First-principles data

compound, symmetry, system, method, result, experiment
BaIrRhO6, "P312, trigonal", -1% uniaxial strain parallel to [0001], DFT-r2SCAN, lattice constant a 5.282 Å; lattice constant c 5.510 Å; density 6.590 g/cm³; mean distance to the nearest neighbour 2.015 Å; shortest distance from Ir to its first shell of neighbours 1.928 Å; longest distance from Ir to its first shell of neighbours 1.928 Å, -
Ti8NbVCo2, "I4/mmm, tetragonal", +2% isotropic strain within the (001) plane, DFT-PBEsol, lattice constant a 4.396 Å; lattice constant c 18.78 Å; density 5.901 g/cm³; mean distance to the nearest neighbour 2.646 Å; shortest distance from Co to its first shell of neighbours 2.591 Å; longest distance from Co to its first shell of neighbours 2.615 Å, -
fluorite-type SrF2, -, -, DFT-r2SCAN, lattice constant a 5.797 Å; density 4.284 g/cm³; mean distance to the nearest neighbour 2.510 Å; mean distance from F to its 4 nearest neighbours 2.510 Å, "a = 5.8 Å (cubic, 300 K), density = 4.24 g/cm³ (fluorite)"
Cu4ZnAl, "C2/m, monoclinic", +0.75% isotropic strain within the (100) plane, DFT-PBEsol, lattice constant a 8.233 Å; lattice constant b 3.504 Å; lattice constant c 5.371 Å; density 7.858 g/cm³; mean distance to the nearest neighbour 2.554 Å; shortest distance from Zn to its first shell of neighbours 2.558 Å, -